DFT results

Hf5CuSn3 (space group P63/mcm) | r2SCAN meta-GGA | formation energy -0.4 eV/atom
cubic HgTe (space group F-43m, cubic) | r2SCAN+rVV10 | formation energy -0.2 eV/atom [expt.: formation enthalpy -0.165 eV/atom (298 K)]
Zr5C4O (space group R-3m) | r2SCAN meta-GGA | formation energy -1.4 eV/atom
delafossite CuGaO2 (space group R-3m) | HSE06 hybrid DFT | formation energy -1.4 eV/atom
MgCd3Sb8 (space group C222) | r2SCAN+rVV10 | formation energy -0.1 eV/atom
monoclinic Sr2Ir3O8 (space group C2/m, monoclinic) | r2SCAN meta-GGA | formation energy -1.6 eV/atom
cubic Nb7In (space group Im-3m, cubic) | r2SCAN+rVV10 | formation energy 0.0 eV/atom
monoclinic AgCuSiTe3 (space group Cc, monoclinic) | r2SCAN meta-GGA | formation energy -0.1 eV/atom
tetragonal HgAs2 (space group P41212, tetragonal) | r2SCAN meta-GGA | formation energy 0.0 eV/atom
Li4CdP2 (space group Cc) | r2SCAN+rVV10 | formation energy -0.7 eV/atom
monoclinic Sm2Gd2Cu2TiO10 (space group P21/c, monoclinic) | r2SCAN+U | formation energy -3.0 eV/atom
orthorhombic BaWNF5 (space group Pmn21, orthorhombic) | HSE06 hybrid DFT | formation energy -2.8 eV/atom